{"formula": "OAc⁻ + Ga(OAc) fragmentation channel in DEA to gaseous Ga(OAc)2", "xc": "B2GP-PLYP-D3(BJ)//ωB97X-D3(BJ)", "remark": "not checked against measurements", "thermochemical onset at 0 K [eV]": -0.82}